Crystal, Symmetry, Case, expt., Theory, EA [eV]
HfO2, Pca21, "(100) surface, 10.4 Å film", HfO2 (phase not stated): electron affinity = 2.5 eV, WC, 3.00